First-principles data

* densified form of amorphous SiO2, one Kr atom: rev-vdW-DF2 on r2SCAN+rVV10 geometries (remark: not checked against measurements; the glass is a bond-switching model) E(host + gas) − E(host) − E(free gas) at the most stable site (median of 5 cells) 0.35 eV